Calculated properties

DFT-PBEsol predicts that a neutral Pb-on-Se antisite defect in ordered PbSe0.5Te0.5 (P-1, no. 2) (32-atom cell) has a calculated highest occupied to lowest unoccupied eigenvalue gap of 0.000 eV.